First-principles data

DFT-HSE06 run on In3GeO6 (Cmc21) (remark: without scattering by electrons; metallic, and in good metals electrons carry most of the heat; the lattice part leaves out scattering by electrons, so may be too high) finished: electronic part of the thermal conductivity (WF law, r2SCAN, 300 K) = 23.00 W m⁻¹ K⁻¹, lattice thermal conductivity κ_a at room temperature (Boltzmann transport, HSE06 hybrid functional) = 2.92 W m⁻¹ K⁻¹, κ_ph,b (300 K, HSE06 BTE) = 2.66 W m⁻¹ K⁻¹, κ_L along c at room temperature (HSE06, phonon BTE) = 3.31 W m⁻¹ K⁻¹, κ_L,avg (300 K, isotopically pure, BTE, HSE06) = 2.97 W m⁻¹ K⁻¹, HSE06 BTE lattice thermal conductivity κ_L in the best-conducting direction at room temperature = 3.31 W m⁻¹ K⁻¹
DFT-HSE06 run on LaCoPO (P4/nmm) (remark: without scattering by electrons or spins, k-mesh untested; metallic, and in good metals electrons carry most of the heat; the lattice part leaves out scattering by electrons, so may be too high) finished: carrier thermal conductivity LσT at room temperature calculated with PBEsol = 26.00 W m⁻¹ K⁻¹, lattice thermal conductivity κ_a at room temperature (Boltzmann transport, HSE06 hybrid functional) = 22.82 W m⁻¹ K⁻¹, κ_ph,b (300 K, HSE06 BTE) = 22.82 W m⁻¹ K⁻¹, κ_L along c at room temperature (HSE06, phonon BTE) = 5.60 W m⁻¹ K⁻¹, κ_L,avg (300 K, isotopically pure, BTE, HSE06) = 17.09 W m⁻¹ K⁻¹, HSE06 BTE lattice thermal conductivity κ_L in the best-conducting direction at room temperature = 22.82 W m⁻¹ K⁻¹
Boltzmann equation in r²SCAN+rVV10 run on BiIn3Te2 (I4/mmm) (remark: without scattering by electrons; metallic, and in good metals electrons carry most of the heat; the lattice part leaves out scattering by electrons, so may be too high) finished: electronic part of the thermal conductivity (WF law, r2SCAN, 300 K) = 30.00 W m⁻¹ K⁻¹, max/min LTC anisotropy at room temperature (DFT-r2SCAN + BTE) = 2.55, worst-direction phonon thermal conductivity k_ph at room temperature (Boltzmann transport, r2SCAN) = 1.10 W m⁻¹ K⁻¹, lattice thermal conductivity (κ_xx + κ_yy + κ_zz)/3 at room temperature (r2SCAN, BTE) = 2.24 W m⁻¹ K⁻¹
DFT-r2SCAN run on Zr3Cu4Si4 (Immm) (remark: metallic, and in good metals electrons carry most of the heat) finished: electronic thermal conductivity from the Wiedemann–Franz law at room temperature = 16.00 W m⁻¹ K⁻¹, mean sound velocity (Debye average) = 4.17 km s⁻¹, maximum speed of sound in any direction = 7.03 km s⁻¹, minimum sound velocity over all directions = 3.31 km s⁻¹, longitudinal acoustic impedance of the polycrystalline aggregate = 42.7 MRayl, amorphous limit of the lattice thermal conductivity at room temperature from the Cahill model = 1.09 W m⁻¹ K⁻¹
Boltzmann equation in r²SCAN run on La3GdO (Pm-3m) (remark: without scattering by electrons or spins; metallic, and in good metals electrons carry most of the heat; the lattice part leaves out scattering by electrons, so may be too high) finished: carrier thermal conductivity LσT at room temperature calculated with PBEsol = 16.00 W m⁻¹ K⁻¹, max/min LTC anisotropy at room temperature (DFT-r2SCAN + BTE) = 1.00, worst-direction phonon thermal conductivity k_ph at room temperature (Boltzmann transport, r2SCAN) = 7.17 W m⁻¹ K⁻¹, directionally averaged lattice contribution to the thermal conductivity at room temperature (DFT, r2SCAN) = 7.17 W m⁻¹ K⁻¹
Boltzmann equation in the hybrid HSE06 run on Mg2InN (P63/mmc) (remark: without scattering by electrons; metallic, and in good metals electrons carry most of the heat; the lattice part leaves out scattering by electrons, so may be too high) finished: electronic part of the thermal conductivity (WF law, r2SCAN, 300 K) = 18.00 W m⁻¹ K⁻¹, max-to-min anisotropy ratio of the phonon thermal conductivity at room temperature from HSE06 BTE calculations = 4.87, phonon thermal conductivity κ_ph in the direction where it is lowest, from the Boltzmann equation with HSE06 at room temperature = 2.00 W m⁻¹ K⁻¹, κ_l,avg (HSE06, T = 300 K) = 7.16 W m⁻¹ K⁻¹
Boltzmann equation in r²SCAN run on LaSnO (P4/nmm) (remark: without scattering by electrons; metallic, and in good metals electrons carry most of the heat; the lattice part leaves out scattering by electrons, so may be too high) finished: electronic part of the thermal conductivity (WF law, r2SCAN, 300 K) = 16.00 W m⁻¹ K⁻¹, max/min LTC anisotropy at room temperature (DFT-r2SCAN + BTE) = 4.39, worst-direction phonon thermal conductivity k_ph at room temperature (Boltzmann transport, r2SCAN) = 0.86 W m⁻¹ K⁻¹, lattice thermal conductivity (κ_xx + κ_yy + κ_zz)/3 at room temperature (r2SCAN, BTE) = 2.81 W m⁻¹ K⁻¹
DFT-r2SCAN run on Y2GaP (Cmcm) (remark: without scattering by electrons; metallic, and in good metals electrons carry most of the heat; the lattice part leaves out scattering by electrons, so may be too high) finished: electronic thermal conductivity from the Wiedemann–Franz law at room temperature = 19.00 W m⁻¹ K⁻¹, lattice thermal conductivity along the a axis at room temperature from the Boltzmann transport equation with r2SCAN = 10.93 W m⁻¹ K⁻¹, b-axis κ_l at room temperature obtained by solving the BTE with the r²SCAN functional = 4.44 W m⁻¹ K⁻¹, c-axis κ_lat at room temperature from first-principles Boltzmann transport (r²SCAN) = 12.83 W m⁻¹ K⁻¹, lattice contribution to the thermal conductivity at room temperature (directional average, single isotope per element, r2SCAN + BTE) = 9.48 W m⁻¹ K⁻¹, max. principal κ_L (300 K, BTE, r2SCAN) = 12.83 W m⁻¹ K⁻¹
Boltzmann equation in the hybrid HSE06 run on Sc2SiTe (R-3m) (remark: without scattering by electrons; metallic, and in good metals electrons carry most of the heat; the lattice part leaves out scattering by electrons, so may be too high) finished: electronic part of the thermal conductivity (WF law, r2SCAN, 300 K) = 34.00 W m⁻¹ K⁻¹, max-to-min anisotropy ratio of the phonon thermal conductivity at room temperature from HSE06 BTE calculations = 1.01, phonon thermal conductivity κ_ph in the direction where it is lowest, from the Boltzmann equation with HSE06 at room temperature = 8.17 W m⁻¹ K⁻¹, mean phonon thermal conductivity at room temperature from Boltzmann transport with the HSE06 hybrid functional = 8.25 W m⁻¹ K⁻¹, directionally averaged HSE06 κ_L at room temperature with 20 nm grains = 3.44 W m⁻¹ K⁻¹
r²SCAN+rVV10 run on W2N (P63/mmc) (remark: without scattering by electrons; metallic, and in good metals electrons carry most of the heat; the lattice part leaves out scattering by electrons, so may be too high) finished: electronic part of the thermal conductivity (WF law, r2SCAN, 300 K) = 33.00 W m⁻¹ K⁻¹, lattice thermal conductivity along the a axis at room temperature from the Boltzmann transport equation with r2SCAN = 169.25 W m⁻¹ K⁻¹, b-axis κ_l at room temperature obtained by solving the BTE with the r²SCAN functional = 169.25 W m⁻¹ K⁻¹, c-axis κ_lat at room temperature from first-principles Boltzmann transport (r²SCAN) = 48.64 W m⁻¹ K⁻¹, lattice contribution to the thermal conductivity at room temperature (directional average, single isotope per element, r2SCAN + BTE) = 179.18 W m⁻¹ K⁻¹, max. principal κ_L (300 K, BTE, r2SCAN) = 169.25 W m⁻¹ K⁻¹
Boltzmann equation in r²SCAN run on CuGeAsTe (R3m) (remark: without scattering by electrons; metallic, and in good metals electrons carry most of the heat; the lattice part leaves out scattering by electrons, so may be too high) finished: electronic part of the thermal conductivity (WF law, r2SCAN, 300 K) = 15.00 W m⁻¹ K⁻¹, max/min LTC anisotropy at room temperature (DFT-r2SCAN + BTE) = 1.06, worst-direction phonon thermal conductivity k_ph at room temperature (Boltzmann transport, r2SCAN) = 12.32 W m⁻¹ K⁻¹, lattice thermal conductivity (κ_xx + κ_yy + κ_zz)/3 at room temperature (r2SCAN, BTE) = 12.77 W m⁻¹ K⁻¹
Boltzmann equation in the hybrid HSE06 run on ordered Sc1.5In0.5N (P63/mmc) (remark: without scattering by electrons; metallic, and in good metals electrons carry most of the heat; the lattice part leaves out scattering by electrons, so may be too high) finished: electronic part of the thermal conductivity (WF law, r2SCAN, 300 K) = 41.00 W m⁻¹ K⁻¹, max-to-min anisotropy ratio of the phonon thermal conductivity at room temperature from HSE06 BTE calculations = 2.18, phonon thermal conductivity κ_ph in the direction where it is lowest, from the Boltzmann equation with HSE06 at room temperature = 7.75 W m⁻¹ K⁻¹, mean phonon thermal conductivity at room temperature from Boltzmann transport with the HSE06 hybrid functional = 13.85 W m⁻¹ K⁻¹
DFT-r2SCAN run on Sc2GeS (R-3m) (remark: without scattering by electrons; metallic, and in good metals electrons carry most of the heat; the lattice part leaves out scattering by electrons, so may be too high) finished: electronic thermal conductivity from the Wiedemann–Franz law at room temperature = 28.00 W m⁻¹ K⁻¹, lattice thermal conductivity along the a axis at room temperature from the Boltzmann transport equation with r2SCAN = 13.77 W m⁻¹ K⁻¹, b-axis κ_l at room temperature obtained by solving the BTE with the r²SCAN functional = 13.77 W m⁻¹ K⁻¹, c-axis κ_lat at room temperature from first-principles Boltzmann transport (r²SCAN) = 13.51 W m⁻¹ K⁻¹, lattice contribution to the thermal conductivity at room temperature (directional average, single isotope per element, r2SCAN + BTE) = 14.23 W m⁻¹ K⁻¹, max. principal κ_L (300 K, BTE, r2SCAN) = 13.77 W m⁻¹ K⁻¹
r²SCAN+rVV10 run on ScTeS (Cmcm) (remark: without scattering by electrons; metallic, and in good metals electrons carry most of the heat; the lattice part leaves out scattering by electrons, so may be too high) finished: electronic part of the thermal conductivity (WF law, r2SCAN, 300 K) = 20.00 W m⁻¹ K⁻¹, lattice thermal conductivity along the a axis at room temperature from the Boltzmann transport equation with r2SCAN = 7.98 W m⁻¹ K⁻¹, b-axis κ_l at room temperature obtained by solving the BTE with the r²SCAN functional = 2.60 W m⁻¹ K⁻¹, c-axis κ_lat at room temperature from first-principles Boltzmann transport (r²SCAN) = 10.91 W m⁻¹ K⁻¹, lattice contribution to the thermal conductivity at room temperature (directional average, single isotope per element, r2SCAN + BTE) = 7.32 W m⁻¹ K⁻¹, max. principal κ_L (300 K, BTE, r2SCAN) = 10.91 W m⁻¹ K⁻¹
Boltzmann equation in r²SCAN run on CuPdS2 (Pmna) (remark: without scattering by electrons; metallic, and in good metals electrons carry most of the heat; the lattice part leaves out scattering by electrons, so may be too high) finished: electronic part of the thermal conductivity (WF law, r2SCAN, 300 K) = 24.00 W m⁻¹ K⁻¹, max/min LTC anisotropy at room temperature (DFT-r2SCAN + BTE) = 1.39, worst-direction phonon thermal conductivity k_ph at room temperature (Boltzmann transport, r2SCAN) = 15.62 W m⁻¹ K⁻¹, lattice thermal conductivity (κ_xx + κ_yy + κ_zz)/3 at room temperature (r2SCAN, BTE) = 18.36 W m⁻¹ K⁻¹
r²SCAN+rVV10 run on Sc2GeSe (R-3m) (remark: without scattering by electrons; metallic, and in good metals electrons carry most of the heat; the lattice part leaves out scattering by electrons, so may be too high) finished: electronic part of the thermal conductivity (WF law, r2SCAN, 300 K) = 29.00 W m⁻¹ K⁻¹, lattice thermal conductivity along the a axis at room temperature from the Boltzmann transport equation with r2SCAN = 16.98 W m⁻¹ K⁻¹, b-axis κ_l at room temperature obtained by solving the BTE with the r²SCAN functional = 16.98 W m⁻¹ K⁻¹, c-axis κ_lat at room temperature from first-principles Boltzmann transport (r²SCAN) = 16.13 W m⁻¹ K⁻¹, lattice contribution to the thermal conductivity at room temperature (directional average, single isotope per element, r2SCAN + BTE) = 18.46 W m⁻¹ K⁻¹, max. principal κ_L (300 K, BTE, r2SCAN) = 16.98 W m⁻¹ K⁻¹
Boltzmann equation in r²SCAN run on Y4Al2O (I4/mmm) (remark: without scattering by electrons; metallic, and in good metals electrons carry most of the heat; the lattice part leaves out scattering by electrons, so may be too high) finished: carrier thermal conductivity LσT at room temperature calculated with PBEsol = 8.30 W m⁻¹ K⁻¹, max/min LTC anisotropy at room temperature (DFT-r2SCAN + BTE) = 2.83, worst-direction phonon thermal conductivity k_ph at room temperature (Boltzmann transport, r2SCAN) = 1.18 W m⁻¹ K⁻¹, lattice thermal conductivity (κ_xx + κ_yy + κ_zz)/3 at room temperature (r2SCAN, BTE) = 2.61 W m⁻¹ K⁻¹, r2SCAN orientationally averaged lattice thermal conductivity κ_lat for 20 nm grains at room temperature = 1.16 W m⁻¹ K⁻¹
DFT-r2SCAN run on Sc2SiS (Cmcm) (remark: without scattering by electrons; metallic, and in good metals electrons carry most of the heat; the lattice part leaves out scattering by electrons, so may be too high) finished: electronic thermal conductivity from the Wiedemann–Franz law at room temperature = 19.00 W m⁻¹ K⁻¹, lattice thermal conductivity along the a axis at room temperature from the Boltzmann transport equation with r2SCAN = 18.96 W m⁻¹ K⁻¹, b-axis κ_l at room temperature obtained by solving the BTE with the r²SCAN functional = 9.89 W m⁻¹ K⁻¹, c-axis κ_lat at room temperature from first-principles Boltzmann transport (r²SCAN) = 20.30 W m⁻¹ K⁻¹, lattice contribution to the thermal conductivity at room temperature (directional average, single isotope per element, r2SCAN + BTE) = 16.56 W m⁻¹ K⁻¹, max. principal κ_L (300 K, BTE, r2SCAN) = 20.30 W m⁻¹ K⁻¹
Boltzmann equation in r²SCAN run on ZrTe4 (P4/mcc) (remark: without scattering by electrons; metallic, and in good metals electrons carry most of the heat; the lattice part leaves out scattering by electrons, so may be too high) finished: electronic part of the thermal conductivity (WF law, r2SCAN, 300 K) = 8.10 W m⁻¹ K⁻¹, max/min LTC anisotropy at room temperature (DFT-r2SCAN + BTE) = 1.62, worst-direction phonon thermal conductivity k_ph at room temperature (Boltzmann transport, r2SCAN) = 3.29 W m⁻¹ K⁻¹, lattice thermal conductivity (κ_xx + κ_yy + κ_zz)/3 at room temperature (r2SCAN, BTE) = 3.96 W m⁻¹ K⁻¹, r2SCAN orientationally averaged lattice thermal conductivity κ_lat for 50 nm grains at room temperature = 1.9 W m⁻¹ K⁻¹
Boltzmann equation in the hybrid HSE06+D3 run on Ge5Te6 (R-3m) (remark: without scattering by electrons; metallic, and in good metals electrons carry most of the heat; the lattice part leaves out scattering by electrons, so may be too high) finished: electronic part of the thermal conductivity (WF law, r2SCAN, 300 K) = 6.90 W m⁻¹ K⁻¹, κ_l,avg (HSE06, T = 300 K) = 2.95 W m⁻¹ K⁻¹
Boltzmann equation in the hybrid HSE06 run on Hf2AlN MAX phase (P63/mmc) (remark: without scattering by electrons; metallic, and in good metals electrons carry most of the heat; the lattice part leaves out scattering by electrons, so may be too high) finished: electronic part of the thermal conductivity (WF law, r2SCAN, 300 K) = 40.00 W m⁻¹ K⁻¹, max-to-min anisotropy ratio of the phonon thermal conductivity at room temperature from HSE06 BTE calculations = 1.98, phonon thermal conductivity κ_ph in the direction where it is lowest, from the Boltzmann equation with HSE06 at room temperature = 16.64 W m⁻¹ K⁻¹, mean phonon thermal conductivity at room temperature from Boltzmann transport with the HSE06 hybrid functional = 27.49 W m⁻¹ K⁻¹, directionally averaged HSE06 κ_L at room temperature with 20 nm grains = 6.28 W m⁻¹ K⁻¹
DFT-r2SCAN run on Nb3N2 (R-3c) (remark: without scattering by electrons; metallic, and in good metals electrons carry most of the heat; the lattice part leaves out scattering by electrons, so may be too high) finished: electronic thermal conductivity from the Wiedemann–Franz law at room temperature = 16.00 W m⁻¹ K⁻¹, lattice thermal conductivity along the a axis at room temperature from the Boltzmann transport equation with r2SCAN = 57.94 W m⁻¹ K⁻¹, b-axis κ_l at room temperature obtained by solving the BTE with the r²SCAN functional = 57.94 W m⁻¹ K⁻¹, c-axis κ_lat at room temperature from first-principles Boltzmann transport (r²SCAN) = 57.30 W m⁻¹ K⁻¹, lattice contribution to the thermal conductivity at room temperature (directional average, single isotope per element, r2SCAN + BTE) = 57.78 W m⁻¹ K⁻¹, max. principal κ_L (300 K, BTE, r2SCAN) = 57.94 W m⁻¹ K⁻¹
DFT-HSE06 run on SrGaN (P4/nmm) (remark: without scattering by electrons; metallic, and in good metals electrons carry most of the heat; the lattice part leaves out scattering by electrons, so may be too high) finished: carrier thermal conductivity LσT at room temperature calculated with PBEsol = 26.00 W m⁻¹ K⁻¹, lattice thermal conductivity κ_a at room temperature (Boltzmann transport, HSE06 hybrid functional) = 3.24 W m⁻¹ K⁻¹, κ_ph,b (300 K, HSE06 BTE) = 3.24 W m⁻¹ K⁻¹, κ_L along c at room temperature (HSE06, phonon BTE) = 1.61 W m⁻¹ K⁻¹, κ_L,avg (300 K, isotopically pure, BTE, HSE06) = 2.72 W m⁻¹ K⁻¹, HSE06 BTE lattice thermal conductivity κ_L in the best-conducting direction at room temperature = 3.24 W m⁻¹ K⁻¹
r²SCAN+rVV10 run on HfTe4 (P4/mcc) (remark: without scattering by electrons; metallic, and in good metals electrons carry most of the heat; the lattice part leaves out scattering by electrons, so may be too high) finished: electronic part of the thermal conductivity (WF law, r2SCAN, 300 K) = 9.30 W m⁻¹ K⁻¹, lattice thermal conductivity along the a axis at room temperature from the Boltzmann transport equation with r2SCAN = 2.89 W m⁻¹ K⁻¹, b-axis κ_l at room temperature obtained by solving the BTE with the r²SCAN functional = 2.89 W m⁻¹ K⁻¹, c-axis κ_lat at room temperature from first-principles Boltzmann transport (r²SCAN) = 4.73 W m⁻¹ K⁻¹, lattice contribution to the thermal conductivity at room temperature (directional average, single isotope per element, r2SCAN + BTE) = 3.54 W m⁻¹ K⁻¹, max. principal κ_L (300 K, BTE, r2SCAN) = 4.73 W m⁻¹ K⁻¹